| compound | case | functional | remark | quadrupole coupling C_Q of ⁷¹Ga [MHz] | field-gradient asymmetry η |
|---|---|---|---|---|---|
| non-crystalline InGaZnO₄ | Ga atom (bonded to 4 O; 3.39 Å from the defect) at an O vacancy (charge +2; the missing O was bonded to 1 Ga and 2 Zn; nearest metals Zn at 1.9 Å, Ga at 2.1 Å, Zn at 2.6 Å, Zn at 2.8 Å and Zn at 3.3 Å) | r²SCAN | such values missed their lab check; a learned potential made the glass; the sign means little, as η is near 1 | -28.7 | 0.91 |